When ZrNbGa (I4/mmm) is calculated with hybrid DFT (HSE06) (remark: doubtful: it includes the strain energy of another functional's geometry), the ΔHf is -0.52 eV atom⁻¹.
We ran DFT (LDA) on Rh6HfSiP3 (P-6) (remark: doubtful: it includes the strain energy of another functional's geometry) and found that its ΔHf is -0.92 eV atom⁻¹.
When Ag2Te2Se (C2/m) is calculated with hybrid DFT (HSE06) (remark: doubtful: it includes the strain energy of another functional's geometry), the ΔHf is 0.05 eV atom⁻¹.
We ran rVV10 on Pt2B (Fddd) (remark: doubtful: it includes the strain energy of another functional's geometry) and found that its ΔHf is -0.15 eV atom⁻¹.
We ran PET-OMat-S (machine-learned potential) on Ag3Co5 (Cmmm) and found that its ΔHf is 0.41 eV atom⁻¹.
When In2ZnNiRh4 (P4/mmm) is calculated with DFT (r2SCAN), the ΔHf is -0.35 eV atom⁻¹.
We ran DFT (r2SCAN) on Zn4Ca4As3PH4 (Cm) and found that its ΔHf is -0.81 eV atom⁻¹.
When ordered RbAl0.5Ga0.5Se1.5S0.5 (P1) is calculated with r2SCAN-L, the ΔHf is -1.21 eV atom⁻¹.